DFT results

When rhombohedral K<sub>2</sub>Zr(IO<sub>3</sub>)<sub>6</sub> (space group R-3, No. 148) is calculated with DFT (r2SCAN), the DOS effective mass m<sub>d</sub>* of the conduction band is 4.1 mₑ, the effective conduction band density of states (300 K) is 2.1e+20 per cm³, the spacing of the two lowest CBs is 0.07 eV, the hole effective mass is 4.2 mₑ, the hole DOS effective mass is 4.3 mₑ and the valence-band effective DOS at room temperature is 2.3e+20 per cm³. When CuGaAl4Se8 (space group P-42m) is calculated with DFT (r2SCAN), the DOS effective mass m<sub>d</sub>* of the conduction band is 0.31 mₑ, the effective conduction band density of states (300 K) is 4.3e+18 per cm³, the spacing of the two lowest CBs is 0.42 eV, the hole effective mass is 1.5 mₑ, the hole DOS effective mass is 4.8 mₑ and the valence-band effective DOS at room temperature is 2.6e+20 per cm³.